Calculated properties

Within r²SCAN, SnZnCa$_2$F$_8$ (space group #10) is found to have an elastic stiffness constant C$_{46}$ of 7.2 GPa.
Within r²SCAN, RhErSi (space group #62) is found to have an elastic stiffness constant C$_{44}$ of 94.0 GPa, an elastic stiffness constant C$_{55}$ of 70.8 GPa and an elastic stiffness constant C$_{66}$ of 86.0 GPa.
CuFeSc$_4$ (space group #123) was studied in r²SCAN, where its elastic stiffness constant C$_{11}$ equals 97.3 GPa, its elastic stiffness constant C$_{12}$ equals 66.3 GPa, its elastic stiffness constant C$_{13}$ equals 47.6 GPa, its elastic stiffness constant C$_{33}$ equals 100 GPa, its elastic stiffness constant C$_{44}$ equals 36.8 GPa and its elastic stiffness constant C$_{66}$ equals 35.6 GPa.
Within r²SCAN, CrMn$_2$Ge (space group #216) is found to have an elastic stiffness constant C$_{11}$ of 98.9 GPa, an elastic stiffness constant C$_{12}$ of 94.1 GPa and an elastic stiffness constant C$_{44}$ of 75.1 GPa.
Ir$_2$Se$_3$ (space group #167) was studied in r²SCAN, where its elastic stiffness constant C$_{11}$ equals 255 GPa, its elastic stiffness constant C$_{12}$ equals 110 GPa, its elastic stiffness constant C$_{13}$ equals 112 GPa, its elastic stiffness constant C$_{33}$ equals 186 GPa, its elastic stiffness constant C$_{44}$ equals 108 GPa and its elastic stiffness constant C$_{14}$ equals -14.1 GPa.
Within r²SCAN, Ga$_3$IrY$_4$ (space group #25) is found to have an elastic stiffness constant C$_{11}$ of 99.7 GPa, an elastic stiffness constant C$_{12}$ of 65.3 GPa, an elastic stiffness constant C$_{13}$ of 63.6 GPa, an elastic stiffness constant C$_{22}$ of 118 GPa, an elastic stiffness constant C$_{23}$ of 55.0 GPa and an elastic stiffness constant C$_{33}$ of 126 GPa.
MoGd$_3$O$_7$ (space group #62) was studied in r²SCAN+U, where its elastic stiffness constant C$_{11}$ equals 252 GPa, its elastic stiffness constant C$_{12}$ equals 123 GPa, its elastic stiffness constant C$_{13}$ equals 68.1 GPa, its elastic stiffness constant C$_{22}$ equals 288 GPa, its elastic stiffness constant C$_{23}$ equals 103 GPa and its elastic stiffness constant C$_{33}$ equals 176 GPa.
AlIn$_2$Ir$_2$NiTi$_3$ (space group #38) was studied in r²SCAN, where its elastic stiffness constant C$_{11}$ equals 241 GPa, its elastic stiffness constant C$_{12}$ equals 92.6 GPa, its elastic stiffness constant C$_{13}$ equals 122 GPa, its elastic stiffness constant C$_{22}$ equals 292 GPa, its elastic stiffness constant C$_{23}$ equals 132 GPa and its elastic stiffness constant C$_{33}$ equals 280 GPa.
C$_8$H$_3$BrO$_4$Zn (space group #14) was studied in r²SCAN+rVV10, where its elastic stiffness constant C$_{11}$ equals 26.9 GPa, its elastic stiffness constant C$_{12}$ equals 15.2 GPa, its elastic stiffness constant C$_{13}$ equals 11.1 GPa, its elastic stiffness constant C$_{22}$ equals 30.2 GPa, its elastic stiffness constant C$_{23}$ equals 9.2 GPa and its elastic stiffness constant C$_{33}$ equals 18.4 GPa.
In$_9$Rh$_2$Ba (space group #191) was studied in r²SCAN, where its elastic stiffness constant C$_{11}$ equals 114 GPa, its elastic stiffness constant C$_{12}$ equals 57.3 GPa, its elastic stiffness constant C$_{13}$ equals 38.0 GPa, its elastic stiffness constant C$_{33}$ equals 90.7 GPa and its elastic stiffness constant C$_{44}$ equals 37.9 GPa.
YGe$_2$ (space group #65) was studied in r²SCAN, where its elastic stiffness constant C$_{11}$ equals 167 GPa, its elastic stiffness constant C$_{12}$ equals 63.9 GPa, its elastic stiffness constant C$_{13}$ equals 37.6 GPa, its elastic stiffness constant C$_{22}$ equals 83.9 GPa, its elastic stiffness constant C$_{23}$ equals 65.0 GPa and its elastic stiffness constant C$_{33}$ equals 133 GPa.
Within r²SCAN, Sc4AgAu2Ga (space group R-3m) is found to have an elastic stiffness constant C$_{11}$ of 167 GPa, an elastic stiffness constant C$_{12}$ of 75.2 GPa, an elastic stiffness constant C$_{13}$ of 64.5 GPa, an elastic stiffness constant C$_{33}$ of 172 GPa, an elastic stiffness constant C$_{44}$ of 31.3 GPa and an elastic stiffness constant C$_{14}$ of -15.2 GPa.
Within r²SCAN+rVV10, SnPtTe$_4$ (space group #10) is found to have an elastic stiffness constant C$_{11}$ of 30.0 GPa, an elastic stiffness constant C$_{12}$ of 25.4 GPa, an elastic stiffness constant C$_{13}$ of 34.0 GPa, an elastic stiffness constant C$_{22}$ of 117 GPa, an elastic stiffness constant C$_{23}$ of 35.2 GPa and an elastic stiffness constant C$_{33}$ of 109 GPa.
FeMn$_2$Nb$_3$ (space group #123) was studied in r²SCAN, where its elastic stiffness constant C$_{11}$ equals 387 GPa, its elastic stiffness constant C$_{12}$ equals 120 GPa, its elastic stiffness constant C$_{13}$ equals 141 GPa, its elastic stiffness constant C$_{33}$ equals 334 GPa, its elastic stiffness constant C$_{44}$ equals 72.7 GPa and its elastic stiffness constant C$_{66}$ equals 62.4 GPa.
Ni$_5$Si (space group #189) was studied in r²SCAN, where its elastic stiffness constant C$_{11}$ equals 365 GPa, its elastic stiffness constant C$_{12}$ equals 201 GPa, its elastic stiffness constant C$_{13}$ equals 142 GPa, its elastic stiffness constant C$_{33}$ equals 396 GPa and its elastic stiffness constant C$_{44}$ equals 57.4 GPa.
Ag$_5$PS$_4$Cl$_2$ (space group #38) was studied in r²SCAN, where its elastic stiffness constant C$_{44}$ equals 11.8 GPa, its elastic stiffness constant C$_{55}$ equals 10.8 GPa and its elastic stiffness constant C$_{66}$ equals 3.3 GPa.
Al$_7$Zn (space group #225) was studied in r²SCAN, where its elastic stiffness constant C$_{11}$ equals 147 GPa, its elastic stiffness constant C$_{12}$ equals 64.5 GPa and its elastic stiffness constant C$_{44}$ equals 48.9 GPa.
Within r²SCAN+rVV10, C$_6$H$_5$BrN$_2$ (space group #14) is found to have an elastic stiffness constant C$_{11}$ of 16.4 GPa, an elastic stiffness constant C$_{12}$ of 8.4 GPa, an elastic stiffness constant C$_{13}$ of 9.7 GPa, an elastic stiffness constant C$_{22}$ of 24.0 GPa, an elastic stiffness constant C$_{23}$ of 14.4 GPa and an elastic stiffness constant C$_{33}$ of 30.1 GPa.
AlCaSr (space group #12) was studied in r²SCAN, where its elastic stiffness constant C$_{46}$ equals -2.0 GPa.
Within r²SCAN, Nd2Cu2Cd (space group Cmmm) is found to have an elastic stiffness constant C$_{11}$ of 82.5 GPa, an elastic stiffness constant C$_{12}$ of 57.9 GPa, an elastic stiffness constant C$_{13}$ of 59.4 GPa, an elastic stiffness constant C$_{22}$ of 90.0 GPa, an elastic stiffness constant C$_{23}$ of 42.7 GPa and an elastic stiffness constant C$_{33}$ of 71.4 GPa.
WTe$_3$ (space group #14) was studied in r²SCAN+rVV10, where its elastic stiffness constant C$_{46}$ equals -14.0 GPa.
TaInO$_4$ (space group #30) was studied in r²SCAN, where its elastic stiffness constant C$_{11}$ equals 294 GPa, its elastic stiffness constant C$_{12}$ equals 155 GPa, its elastic stiffness constant C$_{13}$ equals 107 GPa, its elastic stiffness constant C$_{22}$ equals 274 GPa, its elastic stiffness constant C$_{23}$ equals 152 GPa and its elastic stiffness constant C$_{33}$ equals 251 GPa.
Within r²SCAN, Hg$_{19}$Cs$_5$ (space group #87) is found to have an elastic stiffness constant C$_{11}$ of 22.5 GPa, an elastic stiffness constant C$_{12}$ of 14.0 GPa, an elastic stiffness constant C$_{13}$ of 13.7 GPa, an elastic stiffness constant C$_{33}$ of 22.2 GPa, an elastic stiffness constant C$_{44}$ of 6.5 GPa and an elastic stiffness constant C$_{66}$ of 4.0 GPa.
Within r²SCAN, Pd$_4$La$_3$ (space group #148) is found to have an elastic stiffness constant C$_{11}$ of 92.6 GPa, an elastic stiffness constant C$_{12}$ of 65.6 GPa, an elastic stiffness constant C$_{13}$ of 68.3 GPa, an elastic stiffness constant C$_{33}$ of 108 GPa, an elastic stiffness constant C$_{44}$ of 20.9 GPa and an elastic stiffness constant C$_{14}$ of 1.2 GPa.
Within r²SCAN+U, SrZnFeP$_2$O$_8$ (space group #2) is found to have an elastic stiffness constant C$_{11}$ of 159 GPa, an elastic stiffness constant C$_{12}$ of 70.4 GPa, an elastic stiffness constant C$_{13}$ of 67.0 GPa, an elastic stiffness constant C$_{22}$ of 112 GPa, an elastic stiffness constant C$_{23}$ of 64.9 GPa and an elastic stiffness constant C$_{33}$ of 148 GPa.
Within r²SCAN, Al$_4$Ga$_2$Zn$_5$ (space group #12) is found to have an elastic stiffness constant C$_{46}$ of -2.0 GPa.
BiSc$_4$Se$_2$ (space group #63) was studied in r²SCAN, where its elastic stiffness constant C$_{11}$ equals 128 GPa, its elastic stiffness constant C$_{12}$ equals 60.7 GPa, its elastic stiffness constant C$_{13}$ equals 49.9 GPa, its elastic stiffness constant C$_{22}$ equals 99.1 GPa, its elastic stiffness constant C$_{23}$ equals 67.5 GPa and its elastic stiffness constant C$_{33}$ equals 119 GPa.
Ca$_4$LuO$_{10}$B$_3$ (space group #8) was studied in r²SCAN, where its elastic stiffness constant C$_{44}$ equals 26.7 GPa, its elastic stiffness constant C$_{55}$ equals 47.8 GPa, its elastic stiffness constant C$_{66}$ equals 59.1 GPa, its elastic stiffness constant C$_{15}$ equals 8.4 GPa, its elastic stiffness constant C$_{25}$ equals 2.8 GPa and its elastic stiffness constant C$_{35}$ equals 4.3 GPa.
Within r²SCAN, Ge$_5$Se$_6$ (space group #12) is found to have an elastic stiffness constant C$_{44}$ of 29.8 GPa, an elastic stiffness constant C$_{55}$ of 25.4 GPa, an elastic stiffness constant C$_{66}$ of 17.9 GPa, an elastic stiffness constant C$_{15}$ of -12.4 GPa, an elastic stiffness constant C$_{25}$ of 2.6 GPa and an elastic stiffness constant C$_{35}$ of -8.5 GPa.
Dy$_2$GeO$_5$ (space group #15) was studied in r²SCAN, where its elastic stiffness constant C$_{44}$ equals 48.9 GPa, its elastic stiffness constant C$_{55}$ equals 72.5 GPa, its elastic stiffness constant C$_{66}$ equals 44.7 GPa, its elastic stiffness constant C$_{15}$ equals -11.7 GPa, its elastic stiffness constant C$_{25}$ equals -3.7 GPa and its elastic stiffness constant C$_{35}$ equals 22.0 GPa.
Cr6CN3 (space group P1) was studied in r²SCAN, where its elastic stiffness constant C$_{44}$ equals 107 GPa, its elastic stiffness constant C$_{55}$ equals 122 GPa, its elastic stiffness constant C$_{66}$ equals 152 GPa, its elastic stiffness constant C$_{14}$ equals -12.0 GPa, its elastic stiffness constant C$_{15}$ equals 7.9 GPa and its elastic stiffness constant C$_{16}$ equals 12.0 GPa.
Within r²SCAN+U, Fe$_5$Sr$_6$O$_{15}$ (space group #1) is found to have an elastic stiffness constant C$_{24}$ of 5.8 GPa, an elastic stiffness constant C$_{25}$ of 14.5 GPa, an elastic stiffness constant C$_{26}$ of 6.7 GPa, an elastic stiffness constant C$_{34}$ of 7.3 GPa, an elastic stiffness constant C$_{35}$ of 9.5 GPa and an elastic stiffness constant C$_{36}$ of 12.5 GPa.